Mn$_{3}$Ni$_{5}$ (space group #229) by PBEsol => ΔH$_{f}$ 0.03 eV/atom